First-principles data

Crystal	Symmetry	Theory	Bulk modulus [GPa]
Ti₄Re₃Ni	Im-3m	r2SCAN	222